{"compound": "monoclinic AuAlC2N4", "space_group": "C2/m, monoclinic", "system": "neutral N vacancy (site 1 of 2), 24-atom cell, from the pure elements", "method": "revPBE", "remark": "doubtful: it includes the strain energy of another functional's geometry", "E_f [eV]": 2.11}
{"compound": "Sn5SiGe6", "space_group": "P3m1", "system": "Sb substituting for Ge (site 1 of 6), 5.56% Sb", "method": "optB88-vdW", "calculated gap between the highest occupied and lowest unoccupied levels [eV]": 0.000}
{"compound": "orthorhombic W2MoGe2Si4(110) surface", "space_group": "Imm2, orthorhombic", "system": "9.3 Å film", "method": "r²SCAN", "remark": "doubtful: it includes the strain energy of another functional's geometry", "surface energy per unit area [J/m^2]": 2.42}
{"compound": "orthorhombic Ge2N2O(110) surface", "space_group": "Imm2, orthorhombic", "system": "8.8 Å film", "method": "HSE06@PBE", "ionization potential [eV]": 7.72}
{"compound": "trigonal Al2AsSb", "space_group": "P3m1, trigonal", "method": "HSE06", "calculated electronic band gap [eV]": 1.01}
{"compound": "cubic Nb6InSn intermetallic", "space_group": "Pm-3, cubic", "method": "GGA-PBE", "lattice constant a [angstrom]": 5.318}
{"compound": "Cd2AsP3", "space_group": "C2", "system": "neutral Cd interstitial, 24-atom cell, from the pure elements", "method": "LDA", "remark": "doubtful: it includes the strain energy of another functional's geometry", "E_f [eV]": 0.93}
{"compound": "rock-salt ZrN", "system": "F at the N position, 1 in 16", "method": "GGA-PBEsol", "remark": "doubtful: it includes the strain energy of another functional's geometry", "substitution energy [eV]": 0.41}